First-principles data

At the PBEsol on r²SCAN+rVV10 geometries level, a free-standing (110) film of 8 cation layers cut from polar orthorhombic (Pca21) Hf0.5Zr0.5O2 (polar axis c, Hf and Zr in alternate planes, with 1 NH3 taken up on each face per 37 Å² cell) (remark: not checked against measurements; sensitive to the arrangement of H) shows a magnitude of the vacuum-level offset between the two faces of 0.01 eV. At the r²SCAN on r²SCAN+rVV10 geometries level, an isolated Al2O3(001) slab of 6 cation layers built from the θ phase (C2/m) (planes indexed in a 11.8 × 2.9 × 5.6 Å lattice, (2×1) surface mesh, loading of 1 H2O/34 Å² on each face) (remark: not checked against measurements; sensitive to the arrangement of H) shows a magnitude of the vacuum-level offset between the two faces of 0.00 eV. At the PBEsol on r²SCAN+rVV10 geometries level, a free-standing (010) film of 6 cation layers cut from antipolar orthorhombic (Pbca) ZrO2 (indexed on a 10.1 × 5.3 × 5.1 Å cell, with 5 H2O taken up on each face per 51 Å² cell) (remark: not checked against measurements; some molecules are loosely bound and turn easily; sensitive to the arrangement of H) shows a magnitude of the vacuum-level offset between the two faces of 0.01 eV. At the r²SCAN on r²SCAN+rVV10 geometries level, a free-standing (100) slab of tetragonal (P42/nmc) HfO2 with 8 cation layers (top and bottom surfaces each with 3 NH3 added per 37 Å², Miller indices of the 3.6 × 3.6 × 5.2 Å cell) (remark: not checked against measurements; some molecules are loosely bound and turn easily; sensitive to the arrangement of H) shows a magnitude of the vacuum-level offset between the two faces of 0.06 eV. According to LDA on r²SCAN+rVV10 geometries, an unsupported 4-cation-layer slab model of the rutile (P42/mnm) TiO2 (110) surface (double-sided adsorption, 2 HCl per side per (2×1) cell of 38 Å²) (remark: not checked against measurements; sensitive to the arrangement of H) has a magnitude of the vacuum-level offset between the two faces of 0.02 eV. According to r²SCAN+rVV10, a free-standing (-201) nanosheet of β-Ga2O3 (C2/m) containing 6 layers of cations (planes indexed in a 12.2 × 3.0 × 5.8 Å lattice, (2×1) surface mesh, loading of 6 H2O/45 Å² on each face) (remark: not checked against measurements; some molecules are loosely bound and turn easily; sensitive to the arrangement of H) has a magnitude of the vacuum-level offset between the two faces of 0.01 eV and a change in ionization potential relative to the bare film (from the bulk VBM, averaged over both surfaces) of -1.27 eV. At the r²SCAN on r²SCAN+rVV10 geometries level, a free-standing wurtzite (P6_3mc) GaN(10-10) slab with 6 cation layers (double-sided adsorption, 5 H2O per side per (2×1) cell of 33 Å²) (remark: not checked against measurements; some molecules are loosely bound and turn easily; sensitive to the arrangement of H) shows a magnitude of the vacuum-level offset between the two faces of 0.02 eV. At the r²SCAN+rVV10 level, an isolated MgO(100) slab of 8 cation planes built from the B1 (Fm-3m) phase (double-sided adsorption, 2 HCl per side per (2×2) cell of 35 Å²) (remark: not checked against measurements; sensitive to the arrangement of H) shows a magnitude of the vacuum-level offset between the two faces of 1.64 eV and a change in ionization potential relative to the bare film (from the bulk VBM, averaged over both surfaces) of 3.46 eV.